Calculated properties

We ran HISS + transition-state theory with a kT/h prefactor on an O vacancy near the SiO2/Si0.75Ge0.25(001) interface, with Si0.75Ge0.25 strained to Si (0.9 Å into the Si0.75Ge0.25 from interface 1, total charge 0, reaction: among the atoms of Si-Si + NH3, a step that breaks N-H and forms Si-H) (remark: one path at one site in one model; a more direct path may be much lower; not checked against measurements) and found that its log10 of the zero-point-corrected forward rate per second (at 125 °C) is 9.8, its log10 of the zero-point-corrected forward rate per second (at 400 °C) is 11.3, its log10 of the zero-point-corrected reverse rate per second (at 125 °C) is 1.3 and its log10 of the zero-point-corrected reverse rate per second (at 400 °C) is 6.3. When a regular As-As bond near the interface of Al2O3 on As-terminated In0.5Ga0.5As(001) (1.2 Å into the In0.5Ga0.5As from interface 2, the lower As-terminated (001) face of In0.5Ga0.5As against Al2O3, total charge 0, reaction: among the atoms of As-As + HF, a step that breaks As-H, As-As and Al-F and forms As-As, As-H, Al-O, Al-F, O-Al and Al-F) is calculated with RPBE + transition-state theory with a kT/h prefactor (remark: one path at one site in one model; a more direct path may be much lower; not checked against measurements), the log10 of the zero-point-corrected forward rate per second (at 125 °C) is -1.2, the log10 of the zero-point-corrected forward rate per second (at 400 °C) is 4.8, the log10 of the zero-point-corrected reverse rate per second (at 125 °C) is -11.3 and the log10 of the zero-point-corrected reverse rate per second (at 400 °C) is -1.2. We ran r2SCAN + transition-state theory with a kT/h prefactor on a V_O defect in the vicinity of the polar-face 4H-SiC/nitrided SiO2 interface (0.4 Å into the amorphous SiO2 from interface 1, the Si face, (0001), of 4H-SiC against nitrided SiO2, total charge 0, reaction: Si-Si + HF → Si-F + H-Si) (remark: one path at one site in one model; may include a change elsewhere in the stack; not checked against measurements) and found that its log10 of the zero-point-corrected forward rate per second (at 125 °C) is 2.4, its log10 of the zero-point-corrected forward rate per second (at 400 °C) is 6.9, its log10 of the zero-point-corrected reverse rate per second (at 125 °C) is -16.8 and its log10 of the zero-point-corrected reverse rate per second (at 400 °C) is -4.4.